## KNb<sub>4</sub>O<sub>6</sub> (space group P4/mmm, #123), r2SCAN structure
HSE06 results
areal ballistic conductance for transport normal to the (001) plane: 0.311 ×10¹⁵ S/m²
areal ballistic conductance for transport normal to the (100) plane: 0.315 ×10¹⁵ S/m²
areal ballistic conductance for transport normal to the (110) plane: 0.269 ×10¹⁵ S/m²
areal ballistic conductance for transport normal to the (101) plane: 0.339 ×10¹⁵ S/m²
areal ballistic conductance for transport normal to the (111) plane: 0.305 ×10¹⁵ S/m²

## Ni3Sn-type LaAl3 (space group P63/mmc), r2SCAN structure
r2SCAN results
areal ballistic conductance for transport normal to the (0001) plane: 0.466 ×10¹⁵ S/m²
areal ballistic conductance for transport normal to the (10-10) plane: 0.224 ×10¹⁵ S/m²
areal ballistic conductance for transport normal to the (11-20) plane: 0.226 ×10¹⁵ S/m²
areal ballistic conductance for transport normal to the (10-11) plane: 0.395 ×10¹⁵ S/m²

## In<sub>2</sub>IrLa (space group Cmcm, #63), r2SCAN structure, axes a < c < b
PBEsol results
areal ballistic conductance for transport normal to the (001) plane: 0.433 ×10¹⁵ S/m²
areal ballistic conductance for transport normal to the (100) plane: 0.392 ×10¹⁵ S/m²
areal ballistic conductance for transport normal to the (010) plane: 0.371 ×10¹⁵ S/m²
areal ballistic conductance for transport normal to the (110) plane: 0.398 ×10¹⁵ S/m²
areal ballistic conductance for transport normal to the (101) plane: 0.411 ×10¹⁵ S/m²
areal ballistic conductance for transport normal to the (011) plane: 0.436 ×10¹⁵ S/m²

## SrNi2P2 (space group I4/mmm), r2SCAN structure
r2SCAN results
areal ballistic conductance for transport normal to the (001) plane: 0.384 ×10¹⁵ S/m²
areal ballistic conductance for transport normal to the (100) plane: 0.821 ×10¹⁵ S/m²
areal ballistic conductance for transport normal to the (110) plane: 0.805 ×10¹⁵ S/m²
areal ballistic conductance for transport normal to the (101) plane: 0.793 ×10¹⁵ S/m²
areal ballistic conductance for transport normal to the (111) plane: 0.792 ×10¹⁵ S/m²

## Cu<sub>4</sub>Ge<sub>2</sub>Hf<sub>3</sub> (space group P-62m, #189), r2SCAN structure
HSE06 results
areal ballistic conductance for transport normal to the (0001) plane: 0.234 ×10¹⁵ S/m²
areal ballistic conductance for transport normal to the (10-10) plane: 0.253 ×10¹⁵ S/m²
areal ballistic conductance for transport normal to the (11-20) plane: 0.249 ×10¹⁵ S/m²
areal ballistic conductance for transport normal to the (10-11) plane: 0.260 ×10¹⁵ S/m²

## Li2PdGa (space group F-43m)
r²SCAN with spin–orbit coupling results
remark: not checked against measurements
areal ballistic conductance for transport normal to the (001) plane: 0.929 ×10¹⁵ S/m²
areal ballistic conductance for transport normal to the (110) plane: 0.883 ×10¹⁵ S/m²
areal ballistic conductance for transport normal to the (111) plane: 0.900 ×10¹⁵ S/m²
direction-averaged specific Sharvin conductance: 0.903 ×10¹⁵ S/m²

## CaIn<sub>4</sub>Ir (space group Pmma, #51), r2SCAN structure, axes b < c < a
HSE06 results
areal ballistic conductance for transport normal to the (001) plane: 0.207 ×10¹⁵ S/m²
areal ballistic conductance for transport normal to the (100) plane: 0.199 ×10¹⁵ S/m²
areal ballistic conductance for transport normal to the (010) plane: 0.314 ×10¹⁵ S/m²
areal ballistic conductance for transport normal to the (110) plane: 0.297 ×10¹⁵ S/m²
areal ballistic conductance for transport normal to the (101) plane: 0.214 ×10¹⁵ S/m²
areal ballistic conductance for transport normal to the (011) plane: 0.301 ×10¹⁵ S/m²

## Co<sub>2</sub>ScSi<sub>2</sub> (space group I4/mmm, #139)
RPBE results
remark: not checked against measurements
areal ballistic conductance for transport normal to the (001) plane: 0.623 ×10¹⁵ S/m²
areal ballistic conductance for transport normal to the (100) plane: 0.459 ×10¹⁵ S/m²
areal ballistic conductance for transport normal to the (110) plane: 0.444 ×10¹⁵ S/m²
areal ballistic conductance for transport normal to the (101) plane: 0.483 ×10¹⁵ S/m²
areal ballistic conductance for transport normal to the (111) plane: 0.469 ×10¹⁵ S/m²
direction-averaged specific Sharvin conductance: 0.518 ×10¹⁵ S/m²

## ε-NiIn (space group P6/mmm)
HSE06 results
remark: not checked against measurements; this method has a lower state, which isn't used
areal ballistic conductance for transport normal to the (0001) plane: 0.913 ×10¹⁵ S/m²
areal ballistic conductance for transport normal to the (10-10) plane: 0.332 ×10¹⁵ S/m²
areal ballistic conductance for transport normal to the (11-20) plane: 0.330 ×10¹⁵ S/m²
areal ballistic conductance for transport normal to the (10-11) plane: 0.699 ×10¹⁵ S/m²
direction-averaged specific Sharvin conductance: 0.557 ×10¹⁵ S/m²

## Ni3InN (space group Pm-3m), r2SCAN structure
r2SCAN results
areal ballistic conductance for transport normal to the (001) plane: 0.351 ×10¹⁵ S/m²
areal ballistic conductance for transport normal to the (110) plane: 0.365 ×10¹⁵ S/m²
areal ballistic conductance for transport normal to the (111) plane: 0.377 ×10¹⁵ S/m²

## CHf<sub>2</sub>In MAX phase (space group P6<sub>3</sub>/mmc, #194), r2SCAN structure
r²SCAN with spin–orbit coupling results
areal ballistic conductance for transport normal to the (0001) plane: 0.136 ×10¹⁵ S/m²
areal ballistic conductance for transport normal to the (10-10) plane: 0.439 ×10¹⁵ S/m²
areal ballistic conductance for transport normal to the (11-20) plane: 0.417 ×10¹⁵ S/m²
areal ballistic conductance for transport normal to the (10-11) plane: 0.434 ×10¹⁵ S/m²

## Pt<sub>2</sub>Ta (space group Cmcm, #63), r2SCAN structure, axes c < b < a
r²SCAN with spin–orbit coupling results
areal ballistic conductance for transport normal to the (111) plane: 0.452 ×10¹⁵ S/m²

## HgIn (space group R-3m), r2SCAN structure
PBEsol results
areal ballistic conductance for transport normal to the (0001) plane: 0.969 ×10¹⁵ S/m²
areal ballistic conductance for transport normal to the (10-10) plane: 0.874 ×10¹⁵ S/m²
areal ballistic conductance for transport normal to the (11-20) plane: 0.854 ×10¹⁵ S/m²
areal ballistic conductance for transport normal to the (10-11) plane: 0.887 ×10¹⁵ S/m²

## beta-BMo (space group Cmcm, #63), r2SCAN structure, axes c < a < b
r²SCAN with spin–orbit coupling results
areal ballistic conductance for transport normal to the (111) plane: 1.04 ×10¹⁵ S/m²

## HfNi2Si2 (space group I4/mmm)
r2SCAN results
remark: not checked against measurements
areal ballistic conductance for transport normal to the (001) plane: 0.915 ×10¹⁵ S/m²
areal ballistic conductance for transport normal to the (100) plane: 0.695 ×10¹⁵ S/m²
areal ballistic conductance for transport normal to the (110) plane: 0.663 ×10¹⁵ S/m²
areal ballistic conductance for transport normal to the (101) plane: 0.742 ×10¹⁵ S/m²
areal ballistic conductance for transport normal to the (111) plane: 0.675 ×10¹⁵ S/m²
direction-averaged specific Sharvin conductance: 0.772 ×10¹⁵ S/m²

## Hf2Al3 (space group Fdd2), r2SCAN structure, axes c < a < b
PBEsol results
areal ballistic conductance for transport normal to the (001) plane: 0.494 ×10¹⁵ S/m²
areal ballistic conductance for transport normal to the (100) plane: 0.380 ×10¹⁵ S/m²
areal ballistic conductance for transport normal to the (010) plane: 0.327 ×10¹⁵ S/m²
areal ballistic conductance for transport normal to the (110) plane: 0.356 ×10¹⁵ S/m²
areal ballistic conductance for transport normal to the (101) plane: 0.460 ×10¹⁵ S/m²
areal ballistic conductance for transport normal to the (011) plane: 0.473 ×10¹⁵ S/m²

## LuNiAl4 (space group Cmcm), r2SCAN structure, axes a < c < b
LAK results
areal ballistic conductance for transport normal to the (111) plane: 0.544 ×10¹⁵ S/m²

## MgGa (space group I41/a), r2SCAN structure
LAK results
areal ballistic conductance for transport normal to the (001) plane: 0.386 ×10¹⁵ S/m²
areal ballistic conductance for transport normal to the (100) plane: 0.505 ×10¹⁵ S/m²
areal ballistic conductance for transport normal to the (110) plane: 0.507 ×10¹⁵ S/m²
areal ballistic conductance for transport normal to the (101) plane: 0.405 ×10¹⁵ S/m²
areal ballistic conductance for transport normal to the (111) plane: 0.417 ×10¹⁵ S/m²

## LaZn4 (space group Cmcm), r2SCAN structure, axes c < a < b
LAK results
areal ballistic conductance for transport normal to the (111) plane: 0.445 ×10¹⁵ S/m²

## W2N (space group I41/amd)
TASK results
remark: not checked against measurements; the lattice has imaginary phonons at 295 K in one or more functionals
areal ballistic conductance for transport normal to the (001) plane: 0.723 ×10¹⁵ S/m²
areal ballistic conductance for transport normal to the (100) plane: 0.871 ×10¹⁵ S/m²
areal ballistic conductance for transport normal to the (110) plane: 0.864 ×10¹⁵ S/m²
areal ballistic conductance for transport normal to the (101) plane: 0.862 ×10¹⁵ S/m²
areal ballistic conductance for transport normal to the (111) plane: 0.864 ×10¹⁵ S/m²
direction-averaged specific Sharvin conductance: 0.842 ×10¹⁵ S/m²

## Mg<sub>2</sub>PdSr (space group Cmcm, #63), r2SCAN structure, axes a < c < b
HSE06 results
areal ballistic conductance for transport normal to the (111) plane: 0.504 ×10¹⁵ S/m²

## InMo6S8 (space group R-3), r2SCAN structure
PBEsol results
areal ballistic conductance for transport normal to the (0001) plane: 0.245 ×10¹⁵ S/m²
areal ballistic conductance for transport normal to the (10-10) plane: 0.182 ×10¹⁵ S/m²
areal ballistic conductance for transport normal to the (11-20) plane: 0.179 ×10¹⁵ S/m²
areal ballistic conductance for transport normal to the (10-11) plane: 0.214 ×10¹⁵ S/m²

## CaAg (space group Cmcm)
TASK results
remark: not checked against measurements
areal ballistic conductance for transport normal to the (111) plane: 0.571 ×10¹⁵ S/m²
direction-averaged specific Sharvin conductance: 0.546 ×10¹⁵ S/m²

## GeHfIr (space group Pnma, #62), r2SCAN structure, axes b < a < c
r2SCAN results
areal ballistic conductance for transport normal to the (111) plane: 0.385 ×10¹⁵ S/m²

## Y4PtGa12 (space group Im-3m), r2SCAN structure
r2SCAN results
areal ballistic conductance for transport normal to the (001) plane: 0.281 ×10¹⁵ S/m²
areal ballistic conductance for transport normal to the (110) plane: 0.279 ×10¹⁵ S/m²
areal ballistic conductance for transport normal to the (111) plane: 0.286 ×10¹⁵ S/m²

## MgPdY (space group P-62m, #189), r2SCAN structure
PBEsol results
areal ballistic conductance for transport normal to the (0001) plane: 0.588 ×10¹⁵ S/m²
areal ballistic conductance for transport normal to the (10-10) plane: 0.359 ×10¹⁵ S/m²
areal ballistic conductance for transport normal to the (11-20) plane: 0.359 ×10¹⁵ S/m²
areal ballistic conductance for transport normal to the (10-11) plane: 0.563 ×10¹⁵ S/m²

## Pt<sub>8</sub>Ti (space group I4/mmm, #139), r2SCAN structure
HSE06 results
areal ballistic conductance for transport normal to the (001) plane: 0.997 ×10¹⁵ S/m²
areal ballistic conductance for transport normal to the (100) plane: 0.921 ×10¹⁵ S/m²
areal ballistic conductance for transport normal to the (110) plane: 0.910 ×10¹⁵ S/m²
areal ballistic conductance for transport normal to the (101) plane: 0.998 ×10¹⁵ S/m²
areal ballistic conductance for transport normal to the (111) plane: 0.994 ×10¹⁵ S/m²

## MoPt (space group Pmma, #51), r2SCAN structure, axes b < a < c
r²SCAN with spin–orbit coupling results
areal ballistic conductance for transport normal to the (001) plane: 0.430 ×10¹⁵ S/m²
areal ballistic conductance for transport normal to the (100) plane: 0.721 ×10¹⁵ S/m²
areal ballistic conductance for transport normal to the (010) plane: 0.812 ×10¹⁵ S/m²
areal ballistic conductance for transport normal to the (110) plane: 0.869 ×10¹⁵ S/m²
areal ballistic conductance for transport normal to the (101) plane: 0.643 ×10¹⁵ S/m²
areal ballistic conductance for transport normal to the (011) plane: 0.774 ×10¹⁵ S/m²

## CPbZr<sub>2</sub> MAX phase, r2SCAN structure
PBEsol results
areal ballistic conductance for transport normal to the (0001) plane: 0.277 ×10¹⁵ S/m²
areal ballistic conductance for transport normal to the (10-10) plane: 0.610 ×10¹⁵ S/m²
areal ballistic conductance for transport normal to the (11-20) plane: 0.606 ×10¹⁵ S/m²
areal ballistic conductance for transport normal to the (10-11) plane: 0.605 ×10¹⁵ S/m²

## AlAu<sub>2</sub> (space group Pnma, #62), r2SCAN structure, axes b < a < c
PBEsol results
areal ballistic conductance for transport normal to the (001) plane: 0.390 ×10¹⁵ S/m²
areal ballistic conductance for transport normal to the (100) plane: 0.518 ×10¹⁵ S/m²
areal ballistic conductance for transport normal to the (010) plane: 0.590 ×10¹⁵ S/m²
areal ballistic conductance for transport normal to the (110) plane: 0.565 ×10¹⁵ S/m²
areal ballistic conductance for transport normal to the (101) plane: 0.476 ×10¹⁵ S/m²
areal ballistic conductance for transport normal to the (011) plane: 0.568 ×10¹⁵ S/m²

## InPdSr (space group Pnma, #62), r2SCAN structure, axes b < a < c
LAK results
areal ballistic conductance for transport normal to the (111) plane: 0.454 ×10¹⁵ S/m²

## Ti2CdC (space group P63/mmc), r2SCAN structure
r²SCAN with spin–orbit coupling results
areal ballistic conductance for transport normal to the (0001) plane: 0.194 ×10¹⁵ S/m²
areal ballistic conductance for transport normal to the (10-10) plane: 0.643 ×10¹⁵ S/m²
areal ballistic conductance for transport normal to the (11-20) plane: 0.623 ×10¹⁵ S/m²
areal ballistic conductance for transport normal to the (10-11) plane: 0.633 ×10¹⁵ S/m²